First-principles data

crystal	symmetry	case	functional	remark	result
SiClCH3/CoSi2(110) with mixed Co/Si termination	-	-	rev-vdW-DF2	-	adsorbate net charge from Bader charge analysis 0.14 e; ΔΦ upon adsorption (1 adsorbate per 1.21 nm²) -0.21 eV; highest harmonic vibrational frequency of the adsorbate 3032 1/cm
4H-SiC	-	Cl on the C site next to Sc on the Si site, 4H polytype, charge +1, spin 1/2, on the quasi-cubic site of C and the quasi-cubic site of Si, about Cs symmetry, nucleus: Si with 3 C at 1.83 to 1.84 Å, 1 Cl at 2.53 Å and 2 Si at 2.60 to 2.61 Å, with the most spin	r2SCAN on HSE06 geometries	the isotropic part lacks core polarization	²⁹Si isotropic hyperfine coupling constant -160 MHz; b(²⁹Si) (A∥ = a + 2b) -51.6 MHz
amorphous multicomponent oxide with In, Ga and Zn cations in a mole ratio of 5:1:6	-	In atom (bonded to 6 O; 3.48 Å from the defect) at interstitial H (charge -1; as H on metal; nearest metals Zn at 1.7 Å, Zn at 1.8 Å, Zn at 2.9 Å, Zn at 2.9 Å and In at 3.1 Å)	HSE06 on r2SCAN geometries	such values missed their lab check, which had only other elements; a learned potential made the glass; usually not the lowest form at this charge	¹¹⁵In C_Q 145 MHz
amorphous multicomponent oxide with In, Ga and Zn cations in a mole ratio of 1:3:2	-	O atom (bonded to 2 In and 1 Zn; 3.81 Å from the defect) at interstitial H (charge -1; as a hydroxyl; nearest metals Ga at 2.5 Å, Zn at 2.5 Å, Zn at 2.6 Å, Ga at 2.7 Å and In at 2.9 Å)	r2SCAN	such values missed their lab check; a learned potential made the glass; metals trap two of the electrons, and in HSE06 such forms are almost never as stable as charge +1; includes a lasting rearrangement of the glass	NQCC C_Q for ¹⁷O -3.85 MHz; η_Q 0.60
Ca/Ta co-substituted Pca2₁ Hf0.5Zr0.5O2 (Ca on 3.12% of cation sites, Ta on 6.25% of cation sites)	-	fully relaxed, one Zr15Hf14Ta2CaO64 SQS, uniform shift-across (SA) switching path through Pbcm, O passing through the cation planes	r2SCAN+rVV10	not checked against measurements	polarization reversal barrier 144.6 meV per formula unit; energy of the switched state relative to the initial state, with the dopant sites unchanged -0.6 meV per formula unit; switched charge density along c divided by two (P_s) 67.1 μC/cm2
ordered Hf0.5Zr0.5O2	Pc	Al on the Zr site next to C on the O site, polar orthorhombic phase, Hf and Zr in alternate (001) planes, charge 0, spin 1/2, on the O site with 1 Hf and 2 Zr at a mean 2.11 Å, about C1 symmetry, nucleus: Hf with 7 O at 2.03 to 2.84 Å and 1 C at 2.31 Å, 2.31 Å from the atom with the most spin	DD-PBE0 on HSE06 geometries	-	net spin within the atom's Voronoi cell 0.000 electrons
coherent epitaxial film of Al0.25Ga0.75N on the (0001) surface of GaN	-	Ga atom (bonded to 4 N at 1.89 to 2.33 Å and 1 H at 1.94 Å; bonded to the added H; 4.3 Å into the Al0.25Ga0.75N from the interface at the N face (000-1) of GaN) at interstitial H (charge +1; 2.3 Å into the Al0.25Ga0.75N from the interface at the N face (000-1) of GaN) in a stack	HSE06 ΔSCF	atoms' shifts narrowly missed their lab check; one small model of the interface; the alloy is an ordered stand-in; includes this model's interface dipole	Ga 2p XPS chemical shift relative to the average binding energy inside defect-free GaN 1.20 eV
wurtzite GaN	P63mc	Mn on Ga's site next to P on N's site, charge +2, C3v symmetry, local vibrational mode: the highest of 2, mainly a stretch of Mn-P, in a phonon gap	r2SCAN	its lab check passed, but had no case like this	harmonic vibrational wavenumber 461 1/cm
reaction Si2H6* → 2 SiH3* on Si-terminated IrSi(011) (axes b < a < c) precovered with 2.5 CH2CHCH2 per nm²	-	supercell area of 1.57 nm²	harmonic transition-state theory on rev-vdW-DF2	this method missed its lab check on clean surfaces' barriers; it may split as it lands; the path may rise further; only an estimate, as no saddle converged	log10 k_f(200 °C) in s⁻¹ 8.7; log10 k_f(300 °C) in s⁻¹ 9.0; log10 k_f(400 °C) in s⁻¹ 9.3
Sn-doped MgZnO2 (Pmc2₁), 12.5% Sn_Mg, 2.6×10²¹ cm⁻³	-	ordered alloy supercell, periodic charge-neutral doping, pristine r2SCAN lattice constants, SOC not included	r2SCAN	not checked against measurements; the host is distorted throughout the cell	average energy of the Sn p-derived conduction-band level, referenced to the valence band maximum 5.12 eV; bottom of the Sn p level in the conduction band (above the valence band edge) 4.75 eV; maximum energy of the Sn p level in the conduction band, relative to the valence band maximum 5.77 eV; Sn p-level occupancy in the conduction band 0.0 %; share on Sn of the Sn p level in the conduction band 30 %
CH2CHCH2* dissociation to CH2CHCH* and H* on NiSi(010) with mixed Ni/Si termination (indexed with b < a < c)	-	-	rev-vdW-DF2	this method missed its lab check	E_a from the adsorbed reactant 0.71 eV
Si(100)-(2×1), with one NH2 and one H on each dimer, and every NH2 on the same side of the row	-	C atom (bonded to 3 H and C; one of 3 alike) of intact adsorbed AlEt3, coverage 0.85 per nm²	r2SCAN on r2SCAN+rVV10 geometries	-	Bader charge on C in the ground state 0.03 e; net Bader charge of the core-ionized carbon atom, core-hole charge included -1.11 e; adsorbate's uptake of Bader electrons in response to core ionisation (overstates the charge transfer) 0.08; max–min spread in initial-state C 1s chemical shifts among like atoms 0.11 eV